* GaN (gallium nitride), Au$_{Ga}$, charge 0, spin 1, about Cs symmetry, nucleus: Ga with 4 N at 1.94 to 1.95 Å, 3.23 Å from the atom with the most spin: PBEsol on HSE06 geometries (remark: the ground state is unsure; the isotropic part lacks core polarization) isotropic ⁶⁹Ga hyperfine coupling a -17.6 MHz, axial ⁶⁹Ga hyperfine coupling b (A∥ = a + 2b) 1.27 MHz